DFT results

When Cd₄NaSb₃ (space group R3̄m, no. 166) is calculated with r²SCAN, the bulk modulus B is 32 GPa.
We ran r²SCAN on AuEuPPd₂ (space group P4/nmm, no. 129) and found that its bulk modulus B is 109 GPa.
When Pb₂Sn₃Te₅ (space group R3̄m, no. 166) is calculated with r²SCAN, the bulk modulus B is 43 GPa.
We ran GGA-PBE on AuLiMgSn (space group F4̄3m, no. 216) and found that its bulk modulus B is 61 GPa.